Computed values

| Compound | Symmetry | Case | Functional | Remark | Result |
|---|---|---|---|---|---|
| ordered Sn₀.₂₅Ge₀.₇₅S₀.₅Te₀.₅ | Pm | Pb-on-Ge substitution (next to 1 S), 1 in every 12 substituted | DFT (LDA) | doubtful: it includes the strain energy of another functional's geometry | substitution energy -0.44 eV |
| BaSrMgAs2 | Cmc21 | - | DFT-PBEsol | - | bulk modulus 40 GPa |
| intermetallic CrMnRh₆ | P4/mmm | - | DFT-r2SCAN | - | lattice constant a 5.370 Å; lattice constant c 3.789 Å; density 11.01 g/cm³; mean distance to the nearest neighbour 2.669 Å; mean distance from Cr to its 12 nearest neighbours 2.674 Å |
| WAlO₄ (tungsten aluminum oxide) | Cmmm | (100) slab, t_film = 6.3 Å | WC | doubtful: it includes the strain energy of another functional's geometry | surface energy 2.05 J/m² |
| KAuO₂ (potassium gold oxide) | Cmcm | (100) slab, t_film = 4.3 Å | r²SCAN+D4 | - | electron affinity 1.62 eV |
| intermetallic Pt₃In₂ | P6₃/mmc | Cu-on-Pt substitution, 1 in every 24 substituted | DFT-PBEsol | - | density of states within about 0.4 eV of the Fermi level 0.229 states/eV per atom |
| intermetallic Ta₄Mo₂ZnGa₃ | Amm2 | - | DFT-r2SCAN | - | volume 15.9 Å³ per atom |
| BaPbHf₂O₆ (barium lead hafnium oxide) | Amm2 | neutral vacancy on the Pb sublattice, supercell of 40 atoms | DFT-HSE06 | - | calculated widest gap near the Fermi level 5.320 eV; calculated gap between filled and empty levels 0.000 eV |
| intermetallic Ba₅Ag₂Sn | Fmmm | neutral interstitial Ag, vs. pure elements, 32 atoms/cell | WC | doubtful: it includes the strain energy of another functional's geometry | defect formation energy 0.48 eV |
| SrAs | Immm | (100) surface, 13.7 Å film | PET-OMAD-S (machine-learned potential) | - | surface energy 0.61 J/m² |
| intermetallic RhPd₂ | I4/mmm | - | DFT-r2SCAN | - | density of states within about 0.4 eV of the Fermi level 1.047 states/eV per atom; spin polarisation near the Fermi level -30.38 %; largest spin moment on one atom 1.274 μB |
| Sn₄MnTeSe₄ | I4/m | - | DFT-PBEsol | - | volume 25.9 Å³ per atom |
| ordered ZnS₀.₆₂₅Se₀.₃₇₅ | R3m | neutral vacancy on the Se sublattice (site 3 of 3), supercell of 48 atoms | r²SCAN+D4 | - | calculated widest gap near the Fermi level 1.802 eV; calculated gap between filled and empty levels 1.802 eV |
| TaNb₂VS₁₀ (tantalum niobium vanadium sulfide) | Pm | - | DFT (LDA) | doubtful: it includes the strain energy of another functional's geometry | energy of formation -0.69 eV per atom |
| BaBi₂O₆ (barium bismuth oxide) | Fddd | - | r²SCAN+rVV10 | - | volume 17.1 Å³ per atom |
| VRuO₃ (vanadium ruthenium oxide) | P1̄ | (010) slab, t_film = 4.2 Å | DFT-PBEsol | - | surface energy 1.02 J/m² |